Within optB88-vdW//rev-vdW-DF2, Al(CH3CH(CH2)CH3)2Cl adsorbed on Al-terminated γ-TiAl(110) (remark: the same calculation in rev-vdW-DF2 missed its lab check on binding energies; some starts fell apart, so it may be short-lived) is found to have a harmonic free energy of adsorption at 10 Pa (200 °C) of -0.10 eV, a harmonic free energy of adsorption at 10 Pa (300 °C) of 0.20 eV and a harmonic free energy of adsorption at 10 Pa (400 °C) of 0.50 eV.
CH3NCH2 on the Mo/Si-terminated (110) surface of tetragonal MoSi2 was studied in r2SCAN+rVV10//rev-vdW-DF2 (remark: the same calculation in rev-vdW-DF2 missed its lab check on binding energies), where its harmonic free energy of adsorption at 10 Pa (200 °C) equals -0.97 eV, its harmonic free energy of adsorption at 10 Pa (300 °C) equals -0.68 eV and its harmonic free energy of adsorption at 10 Pa (400 °C) equals -0.40 eV.